According to RPBE, a single Mo adatom at a close-packed step of Ta(110) (remark: the same calculation in r2SCAN+rVV10 missed its lab check on barriers) has an energy barrier for adatom hops across the upper terrace of 0.556 eV, a hop barrier for an adatom attached at the step's foot, moving along the step of 0.517 eV, an interlayer hopping barrier Ea, upper step edge → lower terrace of 1.980 eV, an ESB for a descending hop (descent transition state relative to terrace transition state) of 1.269 eV, a push-out barrier for step descent, from the upper edge of 0.408 eV and an EES (exchange), descent saddle relative to terrace saddle of -0.304 eV. At the RPBE level, a single Mo adatom at an A step (with a square microfacet) of Co(0001) (remark: the same calculation in r2SCAN+rVV10 missed its lab check on barriers; functionals disagree on its spin) shows an energy barrier for adatom hops across the upper terrace of 0.299 eV, a hop barrier for an adatom attached at the step's foot, moving along the step of 0.522 eV, an ESB for a descending hop (descent transition state relative to terrace transition state) of 0.680 eV, a push-out barrier for step descent, from the upper edge of 0.139 eV and an EES (exchange), descent saddle relative to terrace saddle of 0.072 eV. According to r2SCAN+rVV10, a lone iridium adatom at an A step on Ir(111) whose edge has magnesium in every second site (remark: this method missed its lab check on barriers; the adatom is metastable, as it's lower once it enters or rearranges the surface; the added element's arrangement is assumed) has an energy barrier for adatom hops across the upper terrace of 0.470 eV, a hop barrier for an adatom attached at the step's foot, moving along the step of 1.439 eV, an interlayer hopping barrier Ea, upper step edge → lower terrace of 1.155 eV, an ESB for a descending hop (descent transition state relative to terrace transition state) of 0.402 eV, a push-out barrier for step descent, from the upper edge of 0.182 eV and an EES (exchange), descent saddle relative to terrace saddle of -0.571 eV. According to RPBE, a single Ti adatom at a close-packed step of Cu(100) (remark: the same calculation in r2SCAN+rVV10 missed its lab check on barriers) has an energy barrier for adatom hops across the upper terrace of 0.456 eV, a hop barrier for an adatom attached at the step's foot, moving along the step of 0.254 eV, an interlayer hopping barrier Ea, upper step edge → lower terrace of 0.940 eV, an ESB for a descending hop (descent transition state relative to terrace transition state) of 0.605 eV, a push-out barrier for step descent, from the upper edge of 0.302 eV and an EES (exchange), descent saddle relative to terrace saddle of -0.033 eV. At the DFT (PBEsol) level, a single Ni adatom at a square-microfacet (A-type) step on the Ru(0001) surface (remark: the same calculation in r2SCAN+rVV10 missed its lab check on barriers) shows an energy barrier for adatom hops across the upper terrace of 0.316 eV, a hop barrier for an adatom attached at the step's foot, moving along the step of 0.807 eV, an interlayer hopping barrier Ea, upper step edge → lower terrace of 0.702 eV, an ESB for a descending hop (descent transition state relative to terrace transition state) of 0.470 eV, a push-out barrier for step descent, from the upper edge of 0.878 eV and an EES (exchange), descent saddle relative to terrace saddle of 0.646 eV. At the r2SCAN+rVV10 level, a single Cu adatom at a close-packed step of Al(100) (remark: this method missed its lab check on barriers) shows an energy barrier for adatom hops across the upper terrace of 1.046 eV, a hop barrier for an adatom attached at the step's foot, moving along the step of 0.661 eV, an interlayer hopping barrier Ea, upper step edge → lower terrace of 1.211 eV, an ESB for a descending hop (descent transition state relative to terrace transition state) of 0.140 eV, a push-out barrier for step descent, from the upper edge of 0.637 eV and an EES (exchange), descent saddle relative to terrace saddle of -0.435 eV. At the DFT (PBEsol) level, a lone rhodium adatom at an A step on Rh(111) whose edge has copper in every second site (remark: the same calculation in r2SCAN+rVV10 missed its lab check on barriers; the added element's arrangement is assumed) shows an energy barrier for adatom hops across the upper terrace of 0.191 eV, a hop barrier for an adatom attached at the step's foot, moving along the step of 0.892 eV, an interlayer hopping barrier Ea, upper step edge → lower terrace of 1.021 eV, an ESB for a descending hop (descent transition state relative to terrace transition state) of 0.878 eV, a push-out barrier for step descent, from the upper edge of 0.371 eV and an EES (exchange), descent saddle relative to terrace saddle of 0.228 eV. According to DFT (PBEsol), a single Ag adatom at an A-type step on Ag(111) (remark: the same calculation in r2SCAN+rVV10 missed its lab check on barriers) has an energy barrier for adatom hops across the upper terrace of 0.070 eV, a hop barrier for an adatom attached at the step's foot, moving along the step of 0.311 eV, an interlayer hopping barrier Ea, upper step edge → lower terrace of 0.475 eV, an ESB for a descending hop (descent transition state relative to terrace transition state) of 0.404 eV, a push-out barrier for step descent, from the upper edge of 0.399 eV and an EES (exchange), descent saddle relative to terrace saddle of 0.328 eV. According to r2SCAN+rVV10, a single Co adatom at a square-microfacet (A-type) step on the Ni(111) surface (remark: this method missed its lab check on barriers) has an energy barrier for adatom hops across the upper terrace of 0.046 eV, a hop barrier for an adatom attached at the step's foot, moving along the step of 0.435 eV, an interlayer hopping barrier Ea, upper step edge → lower terrace of 0.562 eV, an ESB for a descending hop (descent transition state relative to terrace transition state) of 0.616 eV, a push-out barrier for step descent, from the upper edge of 0.395 eV and an EES (exchange), descent saddle relative to terrace saddle of 0.449 eV. At the r2SCAN+rVV10 level, a single Mo adatom at a B step (with a triangular microfacet) of Pt(111) (remark: this method missed its lab check on barriers; the adatom is metastable, as it's lower once it enters or rearranges the surface; the slab's magnetism may be an artefact) shows an energy barrier for adatom hops across the upper terrace of 0.360 eV, a hop barrier for an adatom attached at the step's foot, moving along the step of 0.642 eV, an interlayer hopping barrier Ea, upper step edge → lower terrace of 0.645 eV, an ESB for a descending hop (descent transition state relative to terrace transition state) of 0.369 eV, a push-out barrier for step descent, from the upper edge of 0.172 eV and an EES (exchange), descent saddle relative to terrace saddle of -0.105 eV. According to DFT (PBEsol), a single Mo adatom at a close-packed step, with Mg in every second site of its edge, of Mo(110) (remark: the same calculation in r2SCAN+rVV10 missed its lab check on barriers; the adatom is metastable, as it's lower once it enters or rearranges the surface; the added element's arrangement is assumed) has an energy barrier for adatom hops across the upper terrace of 0.641 eV, a hop barrier for an adatom attached at the step's foot, moving along the step of 1.015 eV, an interlayer hopping barrier Ea, upper step edge → lower terrace of 2.445 eV, an ESB for a descending hop (descent transition state relative to terrace transition state) of 2.070 eV, a push-out barrier for step descent, from the upper edge of 0.537 eV and an EES (exchange), descent saddle relative to terrace saddle of 0.162 eV.